Formula & Space group & Case & Theory & Remark & Isotropic component of the ¹⁷⁷Hf hyperfine tensor [MHz] & ¹⁷⁷Hf anisotropic hyperfine parameter b (A∥ = a + 2b) [MHz] \\
\hline
monoclinic HfO2 & P21/c & Cr on Hf's site, charge -1, spin 3/2, about C1 symmetry, nucleus: Hf with 7 O at 2.04 to 2.27 Å, 3.29 Å from the atom with the most spin & hybrid DFT (HSE06) & hardly checked against measurements for such a metal; the isotropic part lacks core polarization & 3.90 & 0.21 \\